First-principles data

bare Cu(100) surface, Mo atom (bonded to 6 C) of intact adsorbed Mo(CO)6, adsorbate coverage of 0.99 per nm² by r2SCAN+rVV10 (remark: at best metastable, as a reacted form is lower) => distance from Mo to its nearest bonded C neighbour 2.00 Å, length of the longest molybdenum–carbon bond 2.27 Å, perpendicular height above the outermost heavy atom of the adsorbate-free substrate 2.4 Å